Simulation summary

Calculations on Ge1 O8 Si3 (P3) (-1.2% biaxial strain in the (0001) plane) with PBEsol yield an energy relative to the unstrained cell of 1.283 meV/atom and a mean in-plane stress, positive in tension of -0.751 GPa.